Calculated properties

Crystal & Case & Functional & Remark & Result \\
\hline
non-crystalline In–Ga–Zn oxide with [In]:[Ga]:[Zn] = 2:1:1 & mean spectrum of 8 random O atoms, non-defective cell, melt-quench realization 7, spectrum broadened by 1 eV, photon energies calibrated using the experimental ZnO peak & LAK with a full core hole on r²SCAN geometries & such values missed their lab check; a learned potential made the glass & oxygen K-edge photoabsorption onset (defined by σ reaching 0.25 Mb) 531.79 eV; normalized first moment of the O K-edge XAS spectrum over 528–548 eV 538.40 eV; X-ray absorption peak energy Ep (O K edge, 1st of 2 peaks) 533.5 eV; energy of the 2nd of 2 peaks in the O K-edge XANES 536.2 eV \\
a-In-Ga-O (cation ratio In:Ga = 1:2) & O atom (neighbours Ga at 1.81 Å (which has 4 O), Ga at 1.87 Å (4 O), In at 2.20 Å (6 O)), non-defective cell, melt-quench realization 6, spectrum broadened by 1 eV, photon energies calibrated using the experimental ZnO peak & r²SCAN with half a core hole & such values missed their lab check; a learned potential made the glass & oxygen K-edge photoabsorption onset (defined by σ reaching 0.25 Mb) 532.67 eV; normalized first moment of the O K-edge XAS spectrum over 528–548 eV 538.79 eV; O K-edge absorption peak energy (single peak) 536.1 eV \\
a-In-Ga-O (cation ratio In:Ga = 2:1) & O atom (neighbours Ga at 1.85 Å (which has 4 O), In at 2.22 Å (6 O), In at 2.33 Å (6 O), In at 2.38 Å (6 O)), non-defective cell, melt-quench realization 7, spectrum broadened by 1 eV, photon energies calibrated using the experimental ZnO peak & r²SCAN with half a core hole & such values missed their lab check; a learned potential made the glass & oxygen K-edge photoabsorption onset (defined by σ reaching 0.25 Mb) 531.88 eV; normalized first moment of the O K-edge XAS spectrum over 528–548 eV 538.26 eV; X-ray absorption peak energy Ep (O K edge, 1st of 2 peaks) 534.2 eV; energy of the 2nd of 2 peaks in the O K-edge XANES 537.0 eV \\
non-crystalline In–Ga–Zn oxide with [In]:[Ga]:[Zn] = 1:4:1 & O atom (neighbours Ga at 1.82 Å (which has 4 O), Ga at 1.85 Å (4 O), Ga at 1.97 Å (6 O)), non-defective cell, melt-quench realization 8, spectrum broadened by 1 eV, photon energies calibrated using the experimental ZnO peak & r²SCAN with half a core hole & such values missed their lab check; a learned potential made the glass & oxygen K-edge photoabsorption onset (defined by σ reaching 0.25 Mb) 533.05 eV; normalized first moment of the O K-edge XAS spectrum over 528–548 eV 539.34 eV; X-ray absorption peak energy Ep (O K edge, 1st of 4 peaks) 535.1 eV; energy of the 2nd of 4 peaks in the O K-edge XANES 538.0 eV; O K-edge absorption peak energy (3rd of 4 peaks) 540.3 eV; O K-edge XAS peak position (4th of 4 peaks) 541.8 eV \\